Calculated properties

crystal; case; functional; remark; enthalpy relative to the separated reactants at 298 K [kJ/mol]
pre-reaction complex of the gas-phase protolysis Al(CH3)2Cl + (CH3)3CNH2 → Al((CH3)3CNH)(CH3)2 + HCl; S = 0; r2SCAN-D4//ωB97X-D3(BJ); not checked against measurements; -129.5
intermediate of the gas-phase ligand exchange Hf(N(CH3)2)4 + Al(CH3)2Cl → Hf(N(CH3)2)3Cl + Al(N(CH3)2)(CH3)2; total spin 0, having both the existing and the new bonds; PBE0-D3(BJ)//ωB97X-D3(BJ); not checked against measurements; -163.5
the reactant complex of the gas-phase protolysis Ga(CH3)3 + PH3 → Ga(CH3)2(PH2) + CH4; singlet; ωB97M-V//ωB97X-D3(BJ); not checked against measurements; -27.6
pre-reaction complex of the gas-phase protolysis Ga(CH3)3 + CH3C(O)OH → Ga(CH3C(O)O)(CH3)2 + CH4; S = 0; PBE0-D3(BJ)//ωB97X-D3(BJ); not checked against measurements; -55.1
complex of Ta(CH3O)5 with atomic fluorine that precedes the gas-phase abstraction yielding Ta(CH3O)4(HCHO) and HF; calculated as a doublet; r2SCAN-D4//ωB97X-D3(BJ); not checked against measurements; -277.1
reactant-side complex (gas-phase protolysis, Mo(NH2)Cl3 + NH3 → Mo(NH2)2Cl2 + HCl); triplet multiplicity; r2SCAN-D4//ωB97X-D3(BJ); not checked against measurements; -115.3
product complex of the gas-phase protolysis Cu(iPr-amd) + H2O2 → Cu(OOH) + HiPr-amd; "singlet; HiPr-amd: N,N'-diisopropylacetamidine, iPr-amd: N,N'-diisopropylacetamidinate"; ωB97M-V//ωB97X-D3(BJ); not checked against measurements; -159.2
initial complex of WH3Cl3 with BH3 on the gas-phase ligand-exchange pathway to WH4Cl2 + BH2Cl; S = 0; PBE0-D3(BJ)//ωB97X-D3(BJ); not checked against measurements; -90.2